DFT results

DFT-HSE06 run on Sc₃Co₂Pd (No. 123), neutral cobalt-on-palladium antisite defect (Co_Pd), supercell size: 24 atoms finished: electronic DOS in a window of about ±0.4 eV centered on the Fermi energy = 0.336 states/eV per atom, spin polarization ratio near the Fermi energy = 31.68 %, total magnetic moment per cell = 3.193 μ_B, largest local magnetic moment (spin contribution) = 1.600 μ_B